{"compound": "amorphous InGaZnO4 of low density (5.24 g/cm³)", "system": "In atom (bonded to 5 O; 3.95 Å from the defect) at an O vacancy (charge 0; the missing O was bonded to 2 Ga and 1 Zn; nearest metals Zn at 1.5 Å, Ga at 1.5 Å, Ga at 2.6 Å, In at 3.3 Å and In at 3.8 Å)", "method": "HSE06 on r2SCAN geometries", "remark": "such values missed their lab check, which had only other elements; a learned potential made the glass; includes a lasting rearrangement of the glass", "C_Q(¹¹⁵In) [MHz]": -289}